formula & space group & method & remark & bulk over shear modulus & longitudinal sound speed [km/s] & transverse sound speed [km/s] & mean sound speed [km/s] & Debye temperature [K] & minimum lattice thermal conductivity [W/(m K)] \\
\hline
HgAsP & No. 156 & r²SCAN+rVV10 & - & 2.18 & 2.68 & 1.43 & 1.59 & 162 & 0.36 \\
Sr$_2$CuRh$_3$O$_8$ & No. 8 & r2SCAN & - & 4.12 & 4.88 & 2.09 & 2.36 & 294 & 0.88 \\
Ag$_3$Ga$_4$ & No. 2 & r2SCAN & metallic, and in good metals electrons carry most of the heat & 3.47 & 3.53 & 1.61 & 1.82 & 208 & 0.56 \\
Sr$_2$Pd$_4$Zn$_3$Ga & No. 115 & r2SCAN & metallic, and in good metals electrons carry most of the heat & 3.96 & 3.90 & 1.70 & 1.92 & 211 & 0.56 \\